Simulation summary

1. a single Mo adatom on one layer of pseudomorphic Co on Cu(111): transition-state theory on r²SCAN+rVV10 with PBEsol's prefactor (remark: not checked against measurements; the added element's arrangement is assumed) single-path hopping rate in the most favourable direction at 25 °C 8.3e+06 s⁻¹, single-path hopping rate in the most favourable direction at 100 °C 1.1e+08 s⁻¹, single-path hopping rate in the most favourable direction at 250 °C 2.2e+09 s⁻¹, single-path hopping rate in the most favourable direction at 400 °C 1.1e+10 s⁻¹